First-principles data

Formula & Symmetry & System & Theory & Remark & Result \\
\hline
Na6AsPS8 & No. 6 & - & r2SCAN & doubtful & mean electron effective mass 2.08 electron masses \\
FrAgCu2Se2 & C2/m & -2% biaxial strain in the (010) plane & DD-PBE0 & - & theoretical band gap 3.11 eV \\